Computed values

We ran DFT (LDA) on the (100) surface of CaMnIrGe2 in I-4m2 (6.0 Å film) and found that its density of states within about 0.2 eV of the Fermi energy is 0.541 states/eV per atom, its spin polarization ratio near the Fermi energy is -4.82 % and its largest on-site spin moment is 3.460 μ_B. When Na2YScSe4 in P2/m, no. 10 is calculated with DFT (LDA), the theoretical band-gap energy is 1.38 eV. When a sheet of GeBi2S4 in R-3m, no. 166 (thickness 1 layer) is calculated with r2SCAN+rVV10, the orientationally averaged effective hole mass (harmonic average) is 0.989 m_e. We ran DFT (PBEsol) on Te-site Br (Br_Te) (site 3 of 4) in a sheet of Hf5Se6Te4 (1/8 substitution) and found that its E_vac − EF is 4.79 eV. We ran HSE12s on Sc2LiGa2 in P4/mbm and found that its theoretical band-gap energy is 0.00 eV. When Pd substituting for Al in AlN in F-43m (1 in 27) is calculated with DFT (r2SCAN), the ΔE_sub is 7.20 eV. When Ge-site Sb (Sb_Ge) in GeSi2 in P6_3/mmc, no. 194 (1/12 substitution) is calculated with GFN1-xTB (tight binding), the theoretical HOMO-LUMO energy gap ΔEHL is 0.000 eV. When a neutral He interstitial (He_i) in Ba3Au2Ge4 in C2/m, no. 12 (27-site supercell, all Δμ = 0 relative to the elemental phases) is calculated with PET-OMat-S (machine-learned potential), the formation energy is 0.37 eV. When a neutral vacant La site (Vac_La) in La3ScO in Pm-3m, no. 221 (35-site supercell, all Δμ = 0 relative to the elemental phases) is calculated with PET-OMat-S (machine-learned potential), the formation energy is 1.89 eV. When a neutral vacant Al site (Vac_Al) (site 3 of 4) in In2Al4N3P3 in P3m1, no. 156 (periodic cell with 48 atoms) is calculated with DFT (r2SCAN) (remark: doubtful), the total spin magnetic moment of the cell is 0.333 μ_B and the largest on-site spin moment is 0.038 μ_B. When CuNb2Se6 in C2/m, no. 12 is calculated with r2SCAN+D3(BJ), the density of states within about 0.2 eV of the Fermi energy is 0.376 states/eV per atom. When Pb2TeO5 in C2/m, no. 12 is calculated with DFT (PBEsol), the orientationally averaged effective hole mass (harmonic average) is 1.367 m_e, the isotropic shear modulus μ (Hill approximation) is 13.35 GPa, the E_Hill is 35.70 GPa, the maximum zone-centre vibrational frequency of the computational cell is 748.7 1/cm, the Voigt-Reuss-Hill Poisson ratio ν_VRH is 0.338 and the longitudinal sound velocity vl (polycrystalline) is 2.700 km s⁻¹. When W-site Nb (Nb_W) (site 1 of 5) in W5GeSi9 in I4mm, no. 107 (10% Nb-doped) is calculated with TM, the density of states within about 0.4 eV of the Fermi energy is 0.179 states/eV per atom. When the (110) surface of RbCuC2 in P4/mmm (6.3 Å film) is calculated with DFT (PBEsol), the ionization energy is 4.50 eV. When a neutral vacant P site (Vac_P) in Al2PAs in Pca2_1, no. 29 (32-site supercell, all Δμ = 0 relative to the elemental phases) is calculated with DFT (LDA) (remark: doubtful: it includes the strain energy of another functional's geometry), the formation energy is 3.11 eV. We ran hybrid DFT (HSE06) on a (1 1 0)-oriented surface of Ca5Mg4Y in P4/mmm, no. 123 (10.9 Å thin film) and found that its E_vac − EF is 3.01 eV. When a (11-20)-oriented surface of RbLiRuF6 in P312, no. 149 (7.9 Å thin film) is calculated with SevenNet-0 (machine-learned potential), the surface energy σ is 0.60 J/m². We ran DFT (LDA) on a (11-20)-oriented surface of InSnSb in P3m1, no. 156 (4.3 Å thin film) and found that its E_vac − EF is 4.35 eV. When Bi-site As (As_Bi) in Mg2Au3Bi in P4/mmm, no. 123 (1/4 substitution) is calculated with hybrid DFT (HSE06) (remark: doubtful: it relaxed to a cell whose proportions differ from the given one's by over 8%), the ΔE_sub is 0.61 eV. When a (11-20)-oriented surface of SrCu in R-3m, no. 166 (4.3 Å thin film) is calculated with DFT (PBEsol), the E_vac − EF is 2.85 eV. When K-site Sr (Sr_K) in NKN in Pm, no. 6 (1/4 substitution) is calculated with hybrid DFT (HSE06) (remark: doubtful: the k-mesh, or the interpolation on it, may be too coarse), the theoretical largest Eg near the Fermi energy is 2.856 eV. We ran r2SCAN+D3(BJ) on Ga-site Cd (Cd_Ga) (site 3 of 7) in InGa7Te3Se5 in P3m1, no. 156 (1/21 substitution) and found that its ΔE_sub is 1.14 eV. We ran rMS-RPBEl on Mg-site Cd (Cd_Mg) (next to 3 In, 3 Ir, 4 Mg and 1 Ni) in Mg4IrNiIn2 in P-6m2, no. 187 (1/16 substitution) (remark: doubtful: it includes the strain energy of another functional's geometry) and found that its ΔE_sub is 0.23 eV. When NaIrS2 in P-3m1, no. 164 is calculated with SCAN+rVV10 (remark: doubtful: it includes the strain energy of another functional's geometry), the ΔEf is -0.88 eV/atom.